Task: estimate the PET-OMAD-S (machine-learned potential) result for YSn2N3 in I4/mmm.
Answer: shear modulus (VRH average) 66.53 GPa, Young's modulus (Voigt–Reuss–Hill average) 171.8 GPa, elastic constant C11 258.6 GPa, elastic constant C12 75.17 GPa, elastic constant C13 92.98 GPa and elastic constant C33 199.9 GPa

Q: What does PBEsol give for Cd7HgS6Se2 in P3m1?
A: The formation enthalpy is -0.55 eV per atom.